Simulation summary

α-cristobalite SiO2(101) with 4.9 single silanols per nm², band of the Si-O stretch of OH bonded to Si (the 3rd highest in wavenumber of 3 such; one mode per cell) at the reacting site after the step O-H* + Si(nPr)(OMe)3 → O-Si(OMe)3* + C3H8, 1.6 nm² cell by DFT-PBEsol (remark: not checked against measurements; the product may have lower forms) -> IIR per cell (E ⊥ surface) 27 km/mol